Computed values

HfS$_2$ (P-3m1) with 11.1% of the Hf sites occupied by Re (1.7×10²¹ cm⁻³), bulk layered crystal, periodic array of neutral dopants, at the undoped r2SCAN+rVV10 lattice, no spin-orbit coupling; r2SCAN on r2SCAN+rVV10 geometries (remark: not checked against measurements); magnetic moment per dopant 3 μB; magnetic moment on Re 2.14 μB; magnetic moment on Re's neighbors 0.25 μB
amorphous indium gallium zinc oxide with an atomic ratio of In:Ga:Zn = 2:1:1, O atom (neighbours In at 2.12 Å (which has 5 O), In at 2.19 Å (6 O), In at 2.20 Å (6 O), In at 2.24 Å (6 O)), defect-free, quenched sample 8; r2SCAN ΔSCF (remark: not checked against measurements; a learned potential made the glass); core-level O 1s binding-energy shift (relative to its element's mean in the defect-free film) -0.19 eV
zinc-blende SiC, Al-C pair (Al$_{\mathrm{Si}}$–C$_{\mathrm{Si}}$), in its lowest form at each charge; DD-r2SCAN (remark: not checked against measurements); lowest principal value of the elastic dipole (positive if it expands the crystal) (charge +1, Fermi level at the valence band top) -7.8 eV; middle principal value of the elastic dipole (positive if it expands the crystal) (charge +1, Fermi level at the valence band top) -6.0 eV; highest principal value of the elastic dipole (positive if it expands the crystal) (charge +1, Fermi level at the valence band top) 2.1 eV
gaseous CoF(NH2), name: amidofluorocobalt; binary-encounter-Bethe (BEB) theory on G0W0 levels//ωB97X-D3(BJ) (remark: not checked against measurements); total electron-impact ionization cross section at 70 eV 7.37 Å²; total electron-impact ionization cross section at 100 eV 7.67 Å²; total electron-impact ionization cross section at 200 eV 6.93 Å²; total electron-impact ionization cross section at 500 eV 4.63 Å²; total electron-impact ionization cross section at 1000 eV 2.98 Å²
F dopant at the O site of amorphous Ga-Zn-O with cation ratio Ga:Zn = 5:1, at an O site originally bonded to Ga at 1.83 Å, Ga at 1.84 Å, Ga at 1.92 Å; DFT (r2SCAN) (remark: a learned potential made the glass; not checked against measurements; one site in one model; includes a lasting rearrangement of the glass); Fermi level, counted upwards from the conduction band minimum, at which the ion takes two electrons and parts into a neutral O vacancy and a distant ion (charge +1) -0.41 eV
H-terminated GaN(0001), reaction GeH4(g) + H* → GeH3* + H2(g) (exchange with a surface group; the molecule's H atom bonds to the surface group's H atom, and the rest of the molecule stays on the surface) at a surface Ga atom, H on three top atoms in four, 1.05 nm² cell; HSE06-D3(BJ)//r2SCAN+rVV10 (remark: not checked against measurements); reaction energy (from the separated reactants to the adsorbed products, before desorption) -0.53 eV; desorption energy of the gaseous product -0.01 eV
SiO$_2$ on pseudomorphic Si$_{0.75}$Ge$_{0.25}$(001) with the in-plane lattice constant of Si, Si dangling bond (backed by two Si and one Ge, a centre of the Pb family) near the interface, 0.9 Å into the Si0.75Ge0.25 from interface 1, total charge 0, reaction: Si-H + NH3 → Si-NH2 + H2; HISS (remark: one path at one site in one model; not checked against measurements); forward barrier 1.54 eV; reverse barrier 1.40 eV; reaction energy (final less initial state) 0.14 eV
orthorhombic Ta$_3$N$_5$, Be on the Ta site (Be$_{\mathrm{Ta}}$), on the 8f site with 6 N neighbours at a mean 2.09 Å; hybrid DFT (HSE06) (remark: this charge state isn't settled); distance from the Be atom to its nearest neighbour, N (charge +1) 1.73 Å; displacement of the Be atom from the lattice site (charge +1) 0.62 Å; distance from the Be atom to its nearest neighbour, N (charge -3) 1.64 Å; displacement of the Be atom from the lattice site (charge -3) 0.80 Å